- LuBrI₂ in P2₁/m, (010) plane strained biaxially by +1.5%: r²SCAN computed band gap E_g 2.9 eV